First-principles data

r²SCAN with HSE06 band edges gives an oxygen-site vacancy in Nb3TaLi4O12 (R3) (site 9b, x/a = 0.01, y/b = 0.38, z/c = 0.47) (remark: further charges may be stable) an emission width at 300 K (hole capture at charge +1) of 0.68 eV.